Co4Al3Si (R3) was studied in HSE06, where its lowest optical phonon at the zone centre (negative if imaginary) equals 162.7 cm⁻¹.
Within HSE06, MnNi5 (P-62m) (remark: doubtful) is found to have a lowest optical phonon at the zone centre (negative if imaginary) of -247.5 cm⁻¹.
NiInSn (R3m) was studied in SevenNet-0 (machine-learned potential), where its lowest optical phonon at the zone centre (negative if imaginary) equals 65.61 cm⁻¹.
NbRh2 (Fd-3m) was studied in PBEsol, where its lowest optical phonon at the zone centre (negative if imaginary) equals -121.6 cm⁻¹.